rev-vdW-DF2 run on a single Sn adatom on bare β-Si3N4(0001), unreacted with the surface (remark: the same calculation in r2SCAN+rVV10 missed its lab check; the program warned about an electronic state; the surface is metastable, as it has a lower form) finished: E_bind vs. free atom (> 0 if bound) = 4.03 eV
HSE06+D3(BJ)//r²SCAN+rVV10 run on single nickel adatom on the clean (100) surface of silicon with a p(2×2) buckled-dimer reconstruction, before reaction with the surface (remark: the same calculation in r2SCAN+rVV10 missed its lab check; may include a change of the surface itself; an atom lies within the surface) finished: E_bind vs. free atom (> 0 if bound) = 4.15 eV
HSE06+D3(BJ)//r²SCAN+rVV10 run on single cobalt adatom on the clean (100) surface of germanium with a p(2×2) buckled-dimer reconstruction, surface reaction allowed (remark: the same calculation in r2SCAN+rVV10 missed its lab check; may include a change of the surface itself; an atom lies within the surface; it reacts with the surface, and a lower structure may well be missing) finished: E_bind vs. free atom (> 0 if bound) = 3.12 eV